Task: estimate the vdW-DF2 result for orthorhombic Ti3SiO8 [Immm] (remark: doubtful: it includes the strain energy of another functional's geometry).
Answer: energy of mixing from TiO2 and SiO2 in the P42/mnm structure 43.55 meV/atom